MnC₁₂N₄H₈Se₂Cl₂ (space group No. 2) was studied in r²SCAN+SOC, where its Mn orbital moment for magnetization along [−0.70 0.22 1] equals 0.004 μB and its Mn orbital moment for magnetization along [−0.13 1 −0.30] equals 0.003 μB. O-site Br in anatase (TiO<sub>2</sub>) was studied in r²SCAN with HSE06 band edges (remark: further charges may be stable), where its (+/0) thermodynamic transition level above the valence band edge equals 3.63 eV and its donor ionization energy (+/0) equals 0.00 eV.